Q: What does GFN1-xTB (tight binding) give for InAl2GaP4 in Pmm2?
A: The energy of mixing from InGa3P4 and InAl3P4 in the Pmm2 structure is -31.93 meV/atom.